Pt4AlGa3Ge4 (P-43m) by PBEsol -> atomic volume 17.5 Å3/atom
Sn2BaO3 (C2/c, #15) by MACE-MPA-0 (machine-learned potential) -> atomic volume 22.1 Å3/atom